Computed values

## gaseous [(GaH3)2]⁻, doublet, rearranged, anion of: gallium trihydride dimer
ωB97X-D3(BJ) results
partial charge per Ga atom (Hirshfeld): 0.06 e
partial charge per H atom (Hirshfeld): -0.19 e
per-atom Ga Hirshfeld spin population: 0.40
per-atom H Hirshfeld spin population: 0.04